{"formula": "monoclinic zirconia", "sg": "P21/c", "case": "Al_{Zr}–Ta_{Zr}, charge -1, spin 1/2, about C1 symmetry, nucleus: Ta with 7 O at 2.02 to 2.23 Å, part of the defect and with the most spin", "xc": "DD-PBE0 on HSE06 geometries", "remark": "transition-metal guests' couplings missed their lab check; the orbital term is left out, and may be large; the isotropic part lacks core polarization", "dipolar hyperfine coupling constant of ¹⁸¹Ta (T in A∥ = a_iso + 2T) [MHz]": 70.4}
{"formula": "ordered Hf0.5Zr0.5O2", "sg": "Pc", "case": "Sc_{Hf}–Ta_{Hf}, polar orthorhombic phase, Hf and Zr in alternate (001) planes, charge +1, spin 1/2, about C1 symmetry, nucleus: Ta with 7 O at 1.92 to 2.24 Å, part of the defect, 4.35 Å from the atom with the most spin", "xc": "HSE06", "remark": "transition-metal guests' couplings missed their lab check; the isotropic part lacks core polarization; in a test radical the isotropic part was over 25% off the all-electron value", "dipolar hyperfine coupling constant of ¹⁸¹Ta (T in A∥ = a_iso + 2T) [MHz]": 0.69}
{"formula": "m-hafnium oxide", "case": "Ta_{Hf}–Y_{Hf}, charge -1, spin 1/2, about C1 symmetry, nucleus: Ta with 7 O at 2.00 to 2.24 Å, part of the defect and with the most spin", "xc": "HSE06", "remark": "transition-metal guests' couplings missed their lab check; the orbital term is left out, and may be large; the isotropic part lacks core polarization; in a test radical the isotropic part was over 25% off the all-electron value", "dipolar hyperfine coupling constant of ¹⁸¹Ta (T in A∥ = a_iso + 2T) [MHz]": -70.8}
{"formula": "α-Al2O3", "sg": "R-3c", "case": "Ta on Al's site, charge +1, spin 1/2, about C1 symmetry, nucleus: Ta with 6 O at 1.91 to 2.09 Å, part of the defect and with the most spin", "xc": "DD-PBE0 on HSE06 geometries", "remark": "transition-metal guests' couplings missed their lab check; the orbital term is left out, and may be large; the isotropic part lacks core polarization", "dipolar hyperfine coupling constant of ¹⁸¹Ta (T in A∥ = a_iso + 2T) [MHz]": -86.7}